Computed values

Formula, Space group, Functional, Net moment [μB/atom]
Sr3Al2Ge2, Immm, DFT-PBE, 0.0
Rb2Au3Tl, "Pmma, orthorhombic", DFT-PBE, 0.0
NbB12, "Fm-3m, cubic", DFT-PBE, 0.0
Ti2IrH2, "I4/mmm, tetragonal", rev-vdW-DF2, 0.0
MgFe2As2, "P2_1/m, monoclinic", DFT (r2SCAN), 0.0
Ca2AuSb, "Pnma, orthorhombic", r²SCAN+rVV10, 0.0
BF3, P3121, optB86b-vdW, 0.0
NbCl2F2, Immm, r²SCAN+rVV10, 0.0
W3Si4N9, "P-6m2, hexagonal", DFT-PBE, 0.0
PaIr2Ga, "P6_3/mmc, hexagonal", DFT-PBEsol, 0.0
TaBO4, I41/amd, hybrid DFT (HSE06), 0.0
Li3Ca4Mg5, P-6m2, DFT (r2SCAN), 0.0
Be2(BO3)F, R32, DFT (r2SCAN), 0.0
K2BaTiS4, I-42m, r²SCAN+rVV10, 0.0
Mn2PtGa2, "R-3m, rhombohedral", r²SCAN+rVV10, 0.0
Ba4CaCdBi4, "I222, orthorhombic", r²SCAN+rVV10, 0.0